Computed values

| Crystal | Symmetry | Theory | Unit cell dimension a [Å] | c-axis lattice parameter [Å] |
|---|---|---|---|---|
| CuAg$_5$ | P4/mmm | DFT (r2SCAN) | 2.886 | 11.75 |